crystal & system & theory & remark & segregation energy at the most stable site, relative to a substitutional site in bulk RuAl (negative = favorable segregation) [eV] \\
\hline
Si substituting for Al at the Σ5 (210)[001] symmetric tilt grain boundary in CsCl-type RuAl & one solute atom per 1.19 nm² & RPBE & not checked against measurements & -0.37 \\